Calculations on Ga_Pt in O6 Pt1 Sr2 Ti1 (I4/m, No. 87) (1 in every 4 substituted) with vdW-DF2 (remark: doubtful: the moment doesn't fit the electron count, so bands are partly filled on this k-mesh) yield a total spin moment ms of the cell of 0.552 μ_B and a maximum local spin moment of 0.120 μ_B.

With HSE06, we obtain for the (100) facet of Al2 Ga1 P2 Sb1 (I-4m2, No. 119) (10.0 Å thin film) a calculated direct band gap of 1.475 eV.

Calculations on Au8Cu6InGa (Cmmm) with TM yield a density of states N(E) averaged over approximately EF ± 0.4 eV of 0.307 states/eV per atom.

With HSE06, we obtain for Au1 Pd2 Zr2 (Cmcm, No. 63) a density of states N(E) averaged over approximately EF ± 0.2 eV of 0.504 states/eV per atom.

With rVV10, we obtain for Hf_i^{0} in Hf2 Nb1 S3 Te3 (P3m1, No. 156) (36-atom supercell, elemental reference states) a defect formation energy of -1.22 eV.

Calculations on the (010) facet of Ca2 Ge1 Zn3 (Pmc21, No. 26) (7.7 Å thin film) with PBEsol (remark: doubtful) yield a density of states N(E) averaged over approximately EF ± 0.2 eV of 0.582 states/eV per atom.

Calculations on Sn_In (next to 6 Ag and 2 In) in Ag8 In3 Sr3 (C2/m, No. 12) (1 in every 6 substituted) with r2SCAN yield an a-axis lattice constant of 10.95 Å, a lattice parameter b of 14.29 Å, a c-axis length of 4.770 Å, a ⟨dNN⟩ (dopant site, 8-fold coordination) of 3.042 Å and an atomic volume change ΔΩ/Ω0 of 0.180 %.

With r2SCAN, we obtain for the (11-20) facet of As1 Ga1 In3 Sb3 (R3m, No. 160) (4.5 Å thin film) a mean nearest-neighbour distance of 2.655 Å, a film thickness measured between the outermost atomic centers of 3.070 Å and a shortest nearest-neighbor distance of 2.595 Å.

With HSE06, we obtain for In1 Pd1 Sr1 (Pnma, No. 62) a density of states N(E) averaged over approximately EF ± 0.4 eV of 0.441 states/eV per atom.

Calculations on As_S (site 4 of 4) in Cd4 Hg1 S4 Se1 (P1, No. 1) (1 in every 12 substituted) with HSE06 yield a calculated widest DOS gap near the Fermi level EF of 1.111 eV.

With HSE06+D3(BJ), we obtain for a 2D sheet of Cu2 Hf1 Se3 (P21/m, No. 11) (layer number N = 1) a calculated VBM–CBM gap of 1.19 eV.

With HSEsol, we obtain for the (100) facet of Ca2 Pb1 (Pnma, No. 62) (11.0 Å thin film) a calculated VBM–CBM gap of 0.62 eV. As measured, bulk Ca2 Pb1 (PbCl2 type, Pnma) has a band gap of 0.46 eV.